Simulation summary

Formula  Symmetry  Case  Functional  Remark  Result
orthorhombic BiMgCa2As  Cmc21  -  DFT (LDA)  -  mean electron effective mass 0.31 electron masses
hexagonal IrTiGe  P-6m2  uniaxial strain ∥ [0001]: +1.5%, transverse dimensions constant  PET-OMat-S (machine-learned potential)  -  lowest optical phonon at the zone centre (negative if imaginary) 103.6 cm⁻¹
monoclinic Tb2LaK3S6  C2/m  -  DFT-PBEsol  -  net magnetic moment 1.00 μB per atom
HfFe4Au  F-43m  -  MACE-MPA-0 (machine-learned potential)  -  volume 13.9 Å³ per atom
tetragonal Sc2Sr3O5Se  P4/mmm  in the unit cell of Sr3Sc2O5Te  r²SCAN+D3(BJ)-ATM  without LO-TO splitting  highest zone-center phonon frequency 729 cm⁻¹
Ga4Cd  C2/m  -  OFR2  doubtful: it relaxed to a cell whose proportions differ from the given one's by over 8%  formation energy 0.06 eV per atom
orthorhombic AuIn4Sb5  Imm2  in the unit cell of In4GaSb5  HSE12s  -  computed band gap 0.00 eV
rhombohedral RuSrBa2Se6  R-3  -  DFT-r2SCAN  doubtful  lowest optical phonon at the zone centre (negative if imaginary) -56.88 cm⁻¹